{"formula": "zinc-blende SiGe", "sg": "F-43m", "case": "B on Ge's site next to P on Si's site, an ordered alloy", "xc": "HSE06", "remark": "shallow levels aren't counted", "only stable defect charge [e]": 0}
{"formula": "tetragonal PtCaSi3", "sg": "I4mm", "xc": "r2SCAN", "volume [Å³ per atom]": 17.6}
{"formula": "chalcopyrite Ga2AsP", "case": "H interstitial (H(i)), growth conditions giving the lowest defect formation energy", "xc": "r2SCAN with HSE06 band edges", "formation energy with the Fermi level at midgap [eV]": 2.28}
{"formula": "Sr2FeIr", "sg": "R3m", "xc": "r2SCAN+rVV10", "calculated band-gap energy (incl. SOC) [eV]": 0.00}